First-principles data

the Σ11 (113)[1-10] symmetric tilt grain boundary in fcc Cu, pulled along its normal at 0 K with the lateral lattice held, 22-site bicrystal 2.5 Å across at its narrowest with boundaries 12 Å apart
functional: RPBE
remark: not checked against measurements; too small to tell from the scatter between runs
change in the ideal tensile strength from the perfect crystal's (that being pulled the same way in its smallest cell): -3.0 %